| Crystal | Symmetry | Case | Method | Result |
|---|---|---|---|---|
| Ga3Cu3SiSe8 | P-4 | - | DFT (r2SCAN) | lattice constant a 5.611 Å; unit-cell parameter c 10.69 Å |
| Ag5Lu | C2/m | - | hybrid DFT (HSE06) | atomic volume 19.2 Å³ per atom |
| 2H delafossite copper aluminum oxide | - | Br at the O position (Br_O), on 1 of 16 sublattice sites | r²SCAN+rVV10 | net spin magnetic moment per cell 0.938 Bohr magnetons; maximum site-projected spin moment 0.179 Bohr magnetons |
| K5RbAu2Br4 | C2 | - | hybrid DFT (HSE06) | elastic Debye temperature θD 135.4 K |
| Rh4TiHf5(110) slab | P4/mmm | thickness t = 9.2 Å | HSEsol | electron work function 4.09 eV |
| Ca3Pd9B2Sn | P-3m1 | Zr at the Ca position (Zr_Ca) (12-fold site), on 1 of 6 sublattice sites | mBEEF | electronic DOS in a window of about ±0.4 eV centered on the Fermi energy 0.331 states/eV per atom |
| Ni2Ru4Lu3Y3 | I4/mmm | - | DFT (r2SCAN) | electronic DOS in a window of about ±0.4 eV centered on the Fermi energy 0.494 states/eV per atom; Hill shear modulus 52.97 GPa; VRH-averaged elastic modulus E 137.7 GPa; ΔH_mix relative to Y3Ru2Ni (P4/mmm) and Lu3Ru2Ni (P4/mmm) 7.007 meV/atom; Poisson's ratio (Voigt–Reuss–Hill average) 0.300; longitudinal acoustic velocity (polycrystalline average) 4.366 km/s |
| Nb3Ti3Ge2Si | P-62m | - | DFT (r2SCAN) | atomic volume 16.2 Å³ per atom |